NbW2MoSi8 (Cmmm, orthorhombic) (+3% (100) biaxial strain, out-of-plane dimension fixed) was studied in DFT-PBEsol (remark: doubtful: the average over energy may be far from the value at the Fermi level itself, and can even change the other way), where its average DOS within approximately ±0.4 eV of the Fermi level equals 0.254 states/eV per atom.

Within DFT (LDA), Ti3Mo3Cu7 (R3m, rhombohedral) is found to have an average DOS within approximately ±0.4 eV of the Fermi level of 1.014 states/eV per atom.

Within DFT-PBEsol, Ta2Se5 (Pmm2) is found to have an average DOS within approximately ±0.4 eV of the Fermi level of 0.414 states/eV per atom.

HfZr2VO8 (I-42m, tetragonal) was studied in DFT-PBEsol (remark: doubtful), where its average DOS within approximately ±0.4 eV of the Fermi level equals 0.210 states/eV per atom and its degree of spin polarisation around EF equals 97.24 %.

Al3B5Sb8 (Imm2, orthorhombic) was studied in DFT (LDA), where its average DOS within approximately ±0.4 eV of the Fermi level equals 0.263 states/eV per atom.

Within DFT-PBE, δ3-molybdenum mononitride (remark: doubtful: the average over energy may be far from the value at the Fermi level itself, and can even change the other way) is found to have an average DOS within approximately ±0.4 eV of the Fermi level of 0.401 states/eV per atom.

dititanium carbide (Fd-3m, cubic) (-0.5% (001) biaxial strain) was studied in DFT (LDA), where its average DOS within approximately ±0.4 eV of the Fermi level equals 0.529 states/eV per atom.

Within BLYP, HfTi6C7 (R-3m, rhombohedral) (under 12 GPa pressure) is found to have an average DOS within approximately ±0.4 eV of the Fermi level of 0.155 states/eV per atom.

Si8C7Ge (P3m1, trigonal) was studied in DFT-r2SCAN, where its average DOS within approximately ±0.4 eV of the Fermi level equals 0.104 states/eV per atom.

Ti8Mo4CN3 (P-3m1) was studied in DFT-r2SCAN, where its average DOS within approximately ±0.4 eV of the Fermi level equals 0.835 states/eV per atom.

Within DFT (LDA), Ge3Si5C4 (Pm) (-2.4% biaxial strain in the (100) plane) is found to have an average DOS within approximately ±0.4 eV of the Fermi level of 0.179 states/eV per atom.

Within LDA (VWN), CaMgPt6O8 (Pm-3, cubic) is found to have an average DOS within approximately ±0.4 eV of the Fermi level of 0.217 states/eV per atom.